Computed values

Li3TaSe2Te2 [Cm] / DFT (PBE) (remark: doubtful: it includes the strain energy of another functional's geometry) / total energy with respect to the Cmm2-ordered phase: -0.015 meV atom⁻¹